DFT results

| crystal | space group | case | functional | work function φ [eV] |
|---|---|---|---|---|
| MgPd4Al3 | I4/mmm | (114) surface plane | r2SCAN | 4.62 |
| Sc2MgAl5 | P4/mmm | (113) surface | r2SCAN+rVV10 | 4.05 |
| ScCo4In | F-43m | (100) surface | r2SCAN | 3.34 |
| HfRhBi | Pnma | (111) surface plane | r2SCAN+rVV10 | 4.01 |
| Ta2Ru4ZnSn | R-3m | (10-10) surface plane | r2SCAN | 4.17 |
| InNbO2F | P4/mmm | (112) surface plane | r2SCAN | 3.74 |
| Rb2GaAlSn4 | I-42d | (001) surface | r2SCAN | 2.45 |
| TiVTc4 | P4/mmm | (103) surface plane | PBEsol | 4.73 |
| Gd2ReMnB4 | P21/m | (101) surface plane | r2SCAN | 2.76 |
| Mg2ScS3 | P-3m1 | (01-13) surface plane | r2SCAN+rVV10 | 2.82 |
| CuAl2-type Ta2Ni | I4/mcm | (103) surface, no spin | r2SCAN | 4.16 |
| Ca6Ta7N14 | R-3 | (10-11) surface plane | PBEsol | 2.65 |